First-principles data

PtCu3Be4 (space group I4/mmm) was studied in r2SCAN, where its ratio of the second-greatest to the greatest of the three principal plasma energies equals 1, its share of sunlight that a flat surface absorbs equals 16 %, its transmittance of daylight through a film 10 nm thick equals 47 %, its plasmonic quality −ε1/ε2 at 800 nm equals 3.39, its reflectance at 800 nm equals 91 % and its contrast of the reflectance between polarisations at 800 nm equals 0 points.